DFT results

When neutral interstitial Zr in Se₁₀Sn₃Zr₂ in C2/m (30-atom cell) is calculated with revTPSS, the theoretical gap between filled and empty levels is 0.000 eV. When a Ge-on-As substitution (next to 2 Al and 2 In) in AlAs₃In₂ in C222₁ (1 in 12) is calculated with vdW-DF3-opt1, the theoretical gap between filled and empty levels is 0.000 eV. When a Br-on-Se substitution in KLi₂SbSe₄ in I-42m (1 in 16) is calculated with hybrid DFT (HSE06), the theoretical gap between filled and empty levels is 0.768 eV, the net spin moment of the cell is 1 μB and the largest spin moment on one atom is 0.277 μB. We ran TM on ordered Sn₀.₄Ge₀.₃Si₀.₃ in Cm and found that its theoretical gap between filled and empty levels is 0.000 eV. When In2Ga3AsSb4 in Cm is calculated with DFT (r2SCAN), the theoretical gap between filled and empty levels is 0.000 eV. We ran hybrid DFT (HSE06) on a neutral vacant F site in a sheet of CuF₃ (32-atom cell) (remark: doubtful: two programs disagree under PBEsol) and found that its theoretical gap between filled and empty levels is 0.855 eV, its net spin moment of the cell is 15 μB and its largest spin moment on one atom is 1.285 μB. We ran r2SCAN0 on Ru substituting for Mg (site 1 of 2) in beta-MgMoO4 in C2/m (1 in 4) and found that its theoretical gap between filled and empty levels is 3.544 eV. We ran hybrid DFT (HSE06) on a neutral In-on-Sb antisite (site 1 of 3) in Al₄As₄In₃Sb₃ in Cm (42-atom cell) (remark: doubtful: the moment doesn't fit the electron count, so bands are partly filled on this k-mesh) and found that its theoretical gap between filled and empty levels is 0.000 eV, its net spin moment of the cell is 1 μB and its largest spin moment on one atom is 0.128 μB. When neutral interstitial As in ordered In₀.₇₅Ga₀.₂₅As in Pm (32-atom cell) is calculated with DFT (LDA), the theoretical gap between filled and empty levels is 0.000 eV. We ran r2SCAN+rVV10 on ordered Sn₀.₂₅Si₀.₂₅Ge₀.₅ in P-4m2 and found that its theoretical gap between filled and empty levels is 0.181 eV. When a Br-on-Se substitution (site 3 of 3) in ordered InSe₀.₇₅S₀.₂₅ in P3m1 (8.33% Br) is calculated with hybrid DFT (HSE06), the theoretical gap between filled and empty levels is 0.000 eV. When a neutral Al-on-Sb antisite (site 1 of 2) in ordered AlP₀.₅Sb₀.₅ in R3m (72-atom cell) is calculated with DFT-PBEsol, the theoretical gap between filled and empty levels is 0.000 eV. We ran r2SCAN+rVV10 on a Be-on-Bi substitution (3-fold site) in laitakarite (Bi₄Se₃) (1 in 16) (remark: doubtful: the moment doesn't fit the electron count, so bands are partly filled on this k-mesh) and found that its theoretical gap between filled and empty levels is 0.000 eV. When a neutral vacant Cd site in ordered Cd₀.₂₅Zn₀.₇₅Te in P-4m2 (32-atom cell) is calculated with hybrid DFT (HSE06), the theoretical gap between filled and empty levels is 0.000 eV. We ran DFT-PBEsol on Ge substituting for In in AgInSSe in I212121 (1 in 8) and found that its theoretical gap between filled and empty levels is 0.000 eV. When a neutral vacant S site in ordered Cs₂S₀.₅Se₀.₅ in R-3m (24-atom cell) is calculated with SCAN (remark: doubtful), the theoretical gap between filled and empty levels is 0.484 eV. We ran DFT (LDA) on a neutral vacant N site (next to 2 Ge and 2 Si) in Ge₂N₈Si₃Sn in Imm2 (28-atom cell) and found that its theoretical gap between filled and empty levels is 0.000 eV. When a Br-on-Se substitution in MoSSe in Pnnm (1 in 8) is calculated with LC-ωPBE, the theoretical gap between filled and empty levels is 4.267 eV, the net spin moment of the cell is 1 μB and the largest spin moment on one atom is 0.759 μB. We ran DFT-PBEsol on an As-on-Si substitution in Ba₃OSi in Imma (1 in 6) and found that its theoretical gap between filled and empty levels is 0.000 eV. When W substituting for Mn (next to 4 Co and 4 Mn) in Mn2CoAl in F-43m (1 in 16) is calculated with DFT (r2SCAN), the theoretical gap between filled and empty levels is 0.000 eV. We ran DFT (r2SCAN) on Ru substituting for Ge in orthorhombic MgGeN2 in Pna21 (1 in 8) and found that its theoretical gap between filled and empty levels is 1.138 eV. When a P-on-O substitution in Cl₄MoO in I4 (1 in 4) is calculated with DD-r2SCANH (remark: doubtful: the cell's symmetry or starting geometry may have kept it from a lower structure), the theoretical gap between filled and empty levels is 0.000 eV. When a Te-on-Se substitution (3-fold site) in Se₅Ti in Cmcm (3.33% Te) is calculated with HSE12s (remark: doubtful: the k-points may have missed a band edge, or a crossing of bands), the theoretical gap between filled and empty levels is 0.032 eV. When an Ag-on-Sr substitution (site 2 of 2) in α-O₃SiSr in C2/c (1 in 6) is calculated with DD-RSH-CAM, the theoretical gap between filled and empty levels is 5.369 eV, the net spin moment of the cell is 1 μB and the largest spin moment on one atom is 0.654 μB.